{"formula": "H2SO4-mediated Si–O bond scission in the SiO2 model cluster SiF3-OSiH3 in water", "case": "associative route in 1 M pre-associated etchant with 3 extra explicit solvent waters", "xc": "ωB97M-V/SMD//B3LYP-D4", "remark": "this method missed its lab check", "ΔG(separated reactants → reactant complex) at 25 °C [kJ/mol]": 31.0, "ΔG(INT1, adduct) at 25 °C relative to separated reactants [kJ/mol]": 42.9, "G_rel of intermediate 2 (adduct, 25 °C, reference: reactants at infinite separation) [kJ/mol]": 61.4, "Gibbs energy ΔG of the Si–O bond-breaking transition state TS3 at 25 °C referenced to infinitely separated reactants [kJ/mol]": 65.6, "Gibbs free energy change from the separated reactants to the product complex at 25 °C [kJ/mol]": 55.0}
{"formula": "SiF3-N(SiH3)2 + H2O reaction in aqueous solution (Si–N cleavage, silicon nitride cluster model)", "case": "model with 3 extra explicit waters, reacting associatively in pure water", "xc": "r2SCAN-D4/SMD//B3LYP-D4", "remark": "this method missed its lab check", "ΔG(separated reactants → reactant complex) at 25 °C [kJ/mol]": 24.0, "ΔG(INT1, adduct) at 25 °C relative to separated reactants [kJ/mol]": -1.1, "G(TS2) − G(separated reactants) for H transfer at 25 °C [kJ/mol]": 19.4, "G_rel of intermediate 2 (adduct, 25 °C, reference: reactants at infinite separation) [kJ/mol]": -1.8, "Gibbs energy ΔG of the Si–N bond-breaking transition state TS3 at 25 °C referenced to infinitely separated reactants [kJ/mol]": 5.8, "Gibbs free energy change from the separated reactants to the product complex at 25 °C [kJ/mol]": -27.2}
{"formula": "aqueous cleavage of the Si-Si bond of SiH3-SiH3 (a cluster model of silicon) by HF with HCl", "case": "3 more waters included explicitly, 1 mol dm⁻³ etchant with its components already associated, proceeds directly with no adduct", "xc": "PBE0-D3(BJ)/SMD//B3LYP-D4", "remark": "this method missed its lab check", "ΔG(separated reactants → reactant complex) at 25 °C [kJ/mol]": 30.9, "free energy of activation (ΔG‡) measured from the separate reactants for Si-Si bond rupture accompanied by Si-F bond formation and 2 hydrogen transfers at 25 °C [kJ/mol]": 116.9, "Gibbs free energy change from the separated reactants to the product complex at 25 °C [kJ/mol]": -43.9}
{"formula": "HF-facilitated reaction of water with Si(SiH3)F2-SiH3 (a silicon cluster model) that breaks the Si–Si bond in aqueous solution", "case": "3 additional explicit H₂O, etchant at 1 mol L⁻¹, associative reaction path", "xc": "ωB97M-V/SMD//B3LYP-D4", "remark": "this method missed its lab check", "ΔG(separated reactants → reactant complex) at 25 °C [kJ/mol]": 29.4, "Gibbs free energy of the first transition state (Si-O bond formation and H transfer) relative to the separated reactants at 25 °C [kJ/mol]": 57.1, "ΔG(INT1, adduct) at 25 °C relative to separated reactants [kJ/mol]": 40.9, "ΔG_TS2 (Si-Si breaking, T = 25 °C, relative to the free reactants) [kJ/mol]": 95.5, "relative Gibbs energy ΔG of INT2 (bond cleaved, incoming group bound to the central atom, 25 °C, separated reactants as zero) [kJ/mol]": 80.9, "G(TS3, 4 H transfers) − ΣG(isolated reactants) at 25 °C [kJ/mol]": 85.0}
{"formula": "cleavage of the Si-Si bond in the silicon model cluster Si(SiH3)F2-SiH3 by HF assisted by a second HF in water", "case": "associative route in 1 M pre-associated etchant with 3 extra explicit solvent waters", "xc": "PBE0-D3(BJ)/SMD//B3LYP-D4", "remark": "this method missed its lab check", "ΔG(separated reactants → reactant complex) at 25 °C [kJ/mol]": 28.2, "ΔG‡(TS1) vs. separated reactants (Si–F formation, 25 °C) [kJ/mol]": 31.4, "Gibbs free energy change for forming the intermediate adduct from the separated reactants at 25 °C [kJ/mol]": 29.3, "Gibbs energy at 25 °C of the second activated complex (Si–Si bond scission and 3 hydrogen transfers) taking the separated reactants as zero [kJ/mol]": 92.9, "Gibbs free energy change from the separated reactants to the product complex at 25 °C [kJ/mol]": -91.0}
{"formula": "the aqueous cleavage of the In-O bond of In(OH)2(H2O)-OGa(OH)2(H2O) (a cluster model of an oxide of In, Ga, Zn or Sn, such as IGZO or ITO) by H2O2 (keeping its O-O bond)", "case": "3 further explicit waters, etchant at 1 mol/L, a path on which the metal first binds the new group", "xc": "LC-ωPBE-D3(BJ)/SMD//B3LYP-D4", "remark": "this method missed its lab check; includes the metal's uptake of water; the metal may hold too few waters; forms with a further bridge, which can be much lower, were left out", "ΔG(separated reactants → reactant complex) at 25 °C [kJ/mol]": -35.5, "ΔG‡(TS1) vs. separated reactants (In–O formation, 25 °C) [kJ/mol]": -20.4, "Gibbs free energy of the first intermediate (bond intact, new non-water ligand on the metal) relative to the separated reactants at 25 °C [kJ/mol]": -31.9, "ΔG(TS2, 2 H transfers) vs. separated reactants at 25 °C [kJ/mol]": -20.3, "G_rel of intermediate 2 after coordination of a new non-water ligand to the metal and before bond cleavage (25 °C, reference: separated reactants) [kJ/mol]": -35.8, "Gibbs energy ΔG of the In–O bond-breaking transition state TS3 at 25 °C referenced to infinitely separated reactants [kJ/mol]": 5.6}
{"formula": "B-O cleavage by aqueous NH2O⁻ etchant in a B(OH)2-OSi(OH)3 cluster model of BSG (borosilicate glass)", "case": "3 additional explicit H₂O, etchant at 1 mol L⁻¹, associative reaction path", "xc": "ωB97M-V/SMD//B3LYP-D4", "remark": "this method missed its lab check", "ΔG(separated reactants → reactant complex) at 25 °C [kJ/mol]": -38.5, "ΔG‡(TS1) vs. separated reactants (B–O formation, 25 °C) [kJ/mol]": -5.6, "Gibbs free energy change for forming the intermediate adduct from the separated reactants at 25 °C [kJ/mol]": -46.5, "free energy of the second transition state (B–O bond breaking) relative to the isolated reactants at 25 °C [kJ/mol]": -1.3, "Gibbs free energy change from the separated reactants to the product complex at 25 °C [kJ/mol]": -9.5}
{"formula": "HF-mediated Ge–Sn bond scission in the GeSn model cluster GeH3-SnH3 in water", "case": "with 3 extra water molecules treated explicitly, 1 mol L⁻¹ etchant, direct pathway involving no adduct", "xc": "PBE0-D3(BJ)/SMD//B3LYP-D4", "remark": "this method missed its lab check", "ΔG(separated reactants → reactant complex) at 25 °C [kJ/mol]": 27.5, "Gibbs energy of the first transition state relative to the separated reactants (Ge-F forms, Ge-Sn breaks and 2 H transfers, 25 °C) [kJ/mol]": 138.9, "Gibbs free energy of the intermediate (bond cleaved, new group on the central atom) relative to the separated reactants at 25 °C [kJ/mol]": 127.4, "ΔG(TS2, 2 H transfers) vs. separated reactants at 25 °C [kJ/mol]": 141.7, "Gibbs free energy change from the separated reactants to the product complex at 25 °C [kJ/mol]": 57.6}
{"formula": "wet-etch step in which aqueous F⁻ breaks the Si-Ge bond of the SiGe cluster model SiH(GeH3)F-GeH3", "case": "3 additional explicit H₂O, etchant at 1 mol L⁻¹, associative reaction path", "xc": "r2SCAN-D4/SMD//B3LYP-D4", "remark": "this method missed its lab check", "ΔG(separated reactants → reactant complex) at 25 °C [kJ/mol]": 32.3, "ΔG(INT1, adduct) at 25 °C relative to separated reactants [kJ/mol]": 4.5, "free energy of the second transition state (Si–Ge bond breaking) relative to the isolated reactants at 25 °C [kJ/mol]": 41.9, "relative Gibbs energy ΔG of INT2 (bond cleaved, incoming group bound to the central atom, 25 °C, separated reactants as zero) [kJ/mol]": 37.0, "free-energy change for forming the third intermediate (cleaved bond, new group at the reaction centre) from the separated reactants at 25 °C [kJ/mol]": 33.9, "free energy of the H-transfer transition state TS4 relative to the isolated reactants at 25 °C [kJ/mol]": 25.0}
{"formula": "splitting of the silicon model compound SiH(SiH3)2-SiH3 at the Si-Si bond by the OH⁻ anion in water", "case": "3 additional explicit H₂O, etchant at 1 mol L⁻¹, associative reaction path", "xc": "LC-ωPBE-D3(BJ)/SMD//B3LYP-D4", "remark": "this method missed its lab check", "ΔG(separated reactants → reactant complex) at 25 °C [kJ/mol]": 34.8, "ΔG‡(TS1) vs. separated reactants (Si–O formation, 25 °C) [kJ/mol]": 60.2, "ΔG(INT1, adduct) at 25 °C relative to separated reactants [kJ/mol]": 49.4, "ΔG_TS2 (Si-Si breaking, T = 25 °C, relative to the free reactants) [kJ/mol]": 84.9, "relative Gibbs energy ΔG of INT2 (bond cleaved, incoming group bound to the central atom, 25 °C, separated reactants as zero) [kJ/mol]": 66.5, "free energy of the third activated complex (H transfer) relative to the sum of the individual reactant free energies at 25 °C [kJ/mol]": 65.7}
{"formula": "the aqueous cleavage of the Si-O bond of Si(OH)F2-OH by HF", "case": "3 further explicit waters, etchant at 1 mol/L, associative path", "xc": "PBE0-D3(BJ)/SMD//B3LYP-D4", "remark": "this method missed its lab check", "ΔG(separated reactants → reactant complex) at 25 °C [kJ/mol]": 10.4, "Gibbs free energy of the first transition state (Si-F bond formation and H transfer) relative to the separated reactants at 25 °C [kJ/mol]": 33.8, "ΔG(INT1, adduct) at 25 °C relative to separated reactants [kJ/mol]": 11.5, "G(TS2) − G(separated reactants) for H transfer at 25 °C [kJ/mol]": 11.8, "G_rel of intermediate 2 (adduct, 25 °C, reference: reactants at infinite separation) [kJ/mol]": 11.3, "Gibbs free energy change from the separated reactants to the product complex at 25 °C [kJ/mol]": 6.6}
{"formula": "Si–N bond cleavage in the silicon oxynitride cluster model Si(NHSiH3)(OSiH3)(OH)-NHSiH3 by HF2⁻ in aqueous solution", "case": "3 additional explicit H₂O, etchant at 1 mol L⁻¹, associative reaction path", "xc": "LC-ωPBE-D3(BJ)/SMD//B3LYP-D4", "remark": "this method missed its lab check", "ΔG(separated reactants → reactant complex) at 25 °C [kJ/mol]": 24.4, "ΔG‡(TS1) vs. separated reactants (Si–F formation, 25 °C) [kJ/mol]": 51.0, "ΔG(INT1, adduct) at 25 °C relative to separated reactants [kJ/mol]": 31.9, "ΔG(TS2, 2 H transfers) vs. separated reactants at 25 °C [kJ/mol]": 43.2, "G_rel of intermediate 2 (adduct, 25 °C, reference: reactants at infinite separation) [kJ/mol]": 11.4, "G_rel of the 3rd intermediate (adduct, T = 25 °C, zero at isolated reactants) [kJ/mol]": 12.1}